Computed values

At the LDA level, Zn6S2Se3Te (Pm) shows a theoretical band gap of 0.61 eV.

According to PBEsol+D3(BJ), the (001) surface of CdSe (Fm-3m) (11.5 Å film) (remark: doubtful: it includes the strain energy of another functional's geometry) has an E_surf of 0.65 J m-2.

At the r²SCAN level, the point defect As_Te (next to 1 Bi and 2 Sb) in a sheet of Bi2Sb2SeTe5 (10% As) shows a vertical height h between the lowest and highest atoms of 7.576 Å, an average of the 3 shortest interatomic distances from the doping site of 2.769 Å and a relative change in area per atom of -2.122 %.

According to PBEsol, Ni3In2Bi2 (C2/m) has an atomic volume of 18.8 Å^3/atom.

At the rev-vdW-DF2 level, the neutral point defect Se_Mo (site 1 of 3) in WMo3Se8 (Pmm2) (24-atom cell) (remark: doubtful: the moment doesn't fit the electron count, so bands are partly filled on this k-mesh) shows a total spin magnetic moment of the cell of 0.619 μ_B and a maximum local spin moment of 0.197 μ_B.

At the PET-MAD-S 1.6 (machine-learned potential) level, niobium diarsenide(1 1 0) surface (C2/m) (9.3 Å film) shows an E_surf of 1.43 J m-2.

At the PBE level, chalcopyrite silver indium ditelluride(1 1 0) surface (9.3 Å film) shows a mean nearest-neighbor separation of 2.771 Å, a z_max − z_min of the slab's atomic positions of 7.810 Å and a minimum nearest-neighbour distance of 2.721 Å.

According to PBE, the neutral point defect Va_O (site 4 of 5) in NbVO5 (Cc) (28-atom cell) (remark: doubtful) has a maximum local spin moment of 0.795 μ_B.